Computed values

With r2SCAN+rVV10, we obtain for a-Nb-Ba-Te-O (cation ratio Nb:Ba:Te = 12:9:79) (remark: a learned potential made the glass) a dens. of 5.357 g/cm^3, a Young's modulus E of 43.505 GPa, an average cation coordination of 4.622, an average bond distance of 2.106 Å and a formation energy E_f of -1.507 eV per atom. Calculations on a-Si₂₀.₁Al₁₈.₆O₄₇.₈N₁₃.₅ with a learned potential yield a dens. of 2.709 g/cm^3, a number density of atoms of 80.749 atoms/nm³ and a mean coordination of the cations of 4.139. With r²SCAN, we obtain for Fe-Ni-B metallic glass (27 at.% Ni and 17 at.% B, balance Fe) (remark: a learned potential made the glass) a mass density ρ_m of 7.71 g/cm^3. Calculations on amorphous Zr75Ti18Si7 with r²SCAN (remark: a learned potential made the glass) yield a dens. of 6.098 g/cm^3, an average CN of 12.097, an average bond distance of 3.120 Å and a formation energy E_f of -0.014 eV per atom.